Computed values

crystal & system & theory & remark & anharmonic wavenumber estimated from a Morse potential [cm⁻¹] \\
\hline
hydroxylated α-Al$_2$O$_3$(0001) surface with 15.3 bridging OH groups per nm² & band of the O-H stretch of hydrogen-bonded OH bonded to two Al (2 modes per cell) at the reacting site before the step O-H* + Hf(MeCp)2Me(OMe) → O-Hf(MeCp)2(OMe)* + CH4, 1.4 nm² cell & r2SCAN+rVV10 & such values missed their lab check in r2SCAN+rVV10; rough for a hydrogen-bonded group & 3374 \\
a-SiO$_2$ (4.1 OH/nm²) & band of the O-H stretch of hydrogen-bonded OH bonded to Si (the lower in wavenumber of 2 such; one mode per cell) at the reacting site after the step O-SiHCl2* + H2O → O-SiHCl(OH)* + HCl (earlier: SiHCl3 binds at O-H and loses Cl as HCl), 1.5 nm² cell & r2SCAN+rVV10 & such values missed their lab check in r2SCAN+rVV10; one small patch, and a learned potential made the glass; the product may have lower forms; rough for a hydrogen-bonded group & 2937 \\
hydroxylated monoclinic HfO2(-111), with 2.3 terminal OH and 2.3 bridging OH per nm² & band of the O-H stretch of hydrogen-bonded OH bonded to two Hf (the 3rd highest in wavenumber of 3 such; one mode per cell) at the reacting site after the step (O)2HfCl2* + H2O → (O)2HfCl(OH)* + HCl (earlier: HfCl4 binds at O-H and loses Cl as HCl, then the grafted group loses Cl as HCl to another O-H), 1.3 nm² cell & r2SCAN+rVV10 & such values missed their lab check in r2SCAN+rVV10; the product may have lower forms; rough for a hydrogen-bonded group & 2816 \\
AlN(0001), with OH on three in four of the top Al atoms and H2O on the rest & band of the O-H stretch of hydrogen-bonded OH bonded to Al (one mode per cell), 1.0 nm² cell & r2SCAN+rVV10 & the slab has an unscreened polarization field; noisy force constants; rough for a hydrogen-bonded group & 3469 \\
hydroxylated β-Ga$_2$O$_3$(010) bearing 5.8 terminal OH and 5.8 μ-OH per nm² & band of the O-H stretch of hydrogen-bonded OH bonded to two Ga (the 4th highest in wavenumber of 4 such; 2 modes per cell), 1.4 nm² cell & r2SCAN+rVV10 & such values missed their lab check in r2SCAN+rVV10; noisy force constants; rough for a hydrogen-bonded group & 2597 \\
(0001) face of beta-Si$_3$N$_4$ carrying 6.0 NH$_2$ sites and 6.0 NH sites per nm² & band of the N-H stretch of hydrogen-bonded NH2 bonded to two Si (the higher in wavenumber of 2 such; one mode per cell) at the reacting site after the step N-H* + MoCl5 → N-MoCl4* + HCl, 1.5 nm² cell & r2SCAN+rVV10 & such values missed their lab check in r2SCAN+rVV10; the product may have lower forms; rough for a hydrogen-bonded group & 2993 \\
a-Si$_2$N$_2$O with NH$_2$, OH and NH surface densities of 1.7, 3.4 and 3.4 nm⁻² & band of the O-H stretch of hydrogen-bonded OH bonded to Si (the higher in wavenumber of 2 such; one mode per cell), 1.2 nm² cell & r2SCAN+rVV10 & such values missed their lab check in r2SCAN+rVV10; one small patch, and a learned potential made the glass; rough for a hydrogen-bonded group & 3447 \\
a-InGaZnO$_4$ (6.9 OH/nm²) & band of the O-H stretch of weakly hydrogen-bonded OH bonded to Ga (one mode per cell), 1.2 nm² cell & r2SCAN+rVV10 & such values missed their lab check in r2SCAN+rVV10; one small patch, and a learned potential made the glass; rough for a hydrogen-bonded group & 3484 \\